Calculated properties

According to r2SCAN, Tc on Al's site in wurtzite AlN (space group P63mc) (net spin 0 μB at charge 0 and 1 μB at charge -1, in a metastable form at charge -1) has a mass-weighted atomic displacement between the relaxed 0 and -1 charge states of 1.12 amu^½ Å and a largest shift in atomic position between the relaxed 0 and -1 charge states of 0.14 Å.
According to r2SCAN, an Y-for-Hf substitution adjacent to a vacancy on the O sublattice (YHf–VO) in m-HfO₂ (O sublattice position coordinated by 3 Hf atoms, mean separation 2.08 Å, total spin magnetization 1 μB (charge state 0), 0 μB (charge state -1)) has a mass-weighted atomic displacement between the relaxed 0 and -1 charge states of 2.61 amu^½ Å and a largest shift in atomic position between the relaxed 0 and -1 charge states of 0.13 Å.
At the HISS level, the O self-interstitial (Oᵢ) in A-type La₂O₃ (net magnetization 1 μB (q = -1), 0 μB (q = -2)) (remark: one charge is never the lowest (negative U)) shows a mass-weighted atomic displacement between the relaxed -1 and -2 charge states of 3.99 amu^½ Å and a largest shift in atomic position between the relaxed -1 and -2 charge states of 0.19 Å.
According to r2SCAN, Ni on Mg's site in MgO (space group Fm-3m) (net spin 2 μB at charge 0 and 1 μB at charge -1) has a mass-weighted atomic displacement between the relaxed 0 and -1 charge states of 1.36 amu^½ Å and a largest shift in atomic position between the relaxed 0 and -1 charge states of 0.14 Å.
At the DD-r2SCAN level, a N-for-O substitution adjacent to a vacancy on the Zn sublattice (NO–VZn) in ZnO (total spin moment of 0 μB in the +3 charge state and 1 μB in the +2 charge state, with a metastable structure in the +2 charge state) (remark: it has rearranged away from the named sites; the same atoms are lower as another defect; one charge is never the lowest (negative U)) shows a mass-weighted atomic displacement between the relaxed +3 and +2 charge states of 3.90 amu^½ Å and a largest shift in atomic position between the relaxed +3 and +2 charge states of 0.26 Å.
At the DD-r2SCAN level, a vacancy on the Si sublattice adjacent to an O interstitial (V_{Si}–Oᵢ) in 4H-SiC (quasi-cubic (k) Si site, total magnetic moment 1 μB for q = -1 and 0 μB for q = -2, metastable configuration for q = -1) (remark: the same atoms are lower as another defect) shows a mass-weighted atomic displacement between the relaxed -1 and -2 charge states of 0.78 amu^½ Å and a largest shift in atomic position between the relaxed -1 and -2 charge states of 0.07 Å.
At the HSE06 level, a Sr-for-Hf substitution (SrHf) in HfZrO₄ (space group Pc, #7) (net magnetization 0 μB (q = 0), 1 μB (q = -1)) (remark: one charge is never the lowest (negative U)) shows a mass-weighted atomic displacement between the relaxed 0 and -1 charge states of 6.85 amu^½ Å and a largest shift in atomic position between the relaxed 0 and -1 charge states of 0.48 Å.
At the r2SCAN level, a substitutional Ir dopant (IrSi) in Si (net magnetization 0 μB (q = +1), 1 μB (q = 0)) shows a mass-weighted atomic displacement between the relaxed +1 and 0 charge states of 2.00 amu^½ Å and a largest shift in atomic position between the relaxed +1 and 0 charge states of 0.11 Å.
According to HSE06, Hg on Ge's site in rutile GeO2 (space group P42/mnm) (net spin 1 μB at charge +1 and 2 μB at charge 0) has a mass-weighted atomic displacement between the relaxed +1 and 0 charge states of 1.16 amu^½ Å and a largest shift in atomic position between the relaxed +1 and 0 charge states of 0.09 Å.
According to HSE06, an Al vacancy near the interface of Al2O3 on Al0.25Ga0.75N(0001) (6.0 Å into the Al0.25Ga0.75N from interface 1, the Ga face, (0001), of Al0.25Ga0.75N against Al2O3, at a site bonded to 4 N) (remark: one site in one model; the defect moves or rebonds away from this site; this method missed its lab check; includes rebonding) has a ΔQ between the relaxed geometries of charge states +3 and 0 of 11.6 amu^½ Å.
According to HSE06, Sn on Ga's site next to a vacancy of Ga in InGaZnO4 (space group P2/m) (with its cations ordered, net spin 1 μB at charge +1 and 2 μB at charge 0, in a metastable form at charge +1) (remark: may be a broken-symmetry spin state; one charge is never the lowest (negative U); the spin is unsure) has a mass-weighted atomic displacement between the relaxed +1 and 0 charge states of 2.93 amu^½ Å and a largest shift in atomic position between the relaxed +1 and 0 charge states of 0.15 Å.
At the DD-r2SCAN level, a Si-for-Y substitution (SiY) in cubic Y₂O₃ (at the Y site with 6 O neighbors (average distance 2.28 Å), spin moment 0 μB in the -1 charge state and 1 μB in the -2 charge state, with the -2 charge state in a metastable structure) (remark: it has rearranged away from the named sites) shows a mass-weighted atomic displacement between the relaxed -1 and -2 charge states of 2.85 amu^½ Å and a largest shift in atomic position between the relaxed -1 and -2 charge states of 0.15 Å.